DFT results

rhombohedral Ga3Al4P6As (#160), at the lattice parameters of Ga3Al4P6Sb / HSEsol+SOC / theoretical band gap 1.72 eV
BaSrS2O8 (P-3m1) / PBE0 / theoretical band gap 7.55 eV
zinc-blende InSb (F-43m), +2% biaxial strain in the (001) plane / DFT-r2SCAN / theoretical band gap 0.00 eV [experiment: unstrained InSb (ZnS type, F-43m): band gap = 0.17 eV (298 K)]
rhombohedral Mo4Rh (#166) / DFT-HSE06 / theoretical band gap 0.00 eV [experiment: Mo0.8Rh0.2 (alloy): band gap = 0 eV (a metal, no gap)]